Calculated properties

Compound & Symmetry & Theory & avg. distance from Sr to its 11 NNs [Å] \\
\hline
Sr₂Ag₂Se₃ & No. 12 & HSE06 & 3.404 \\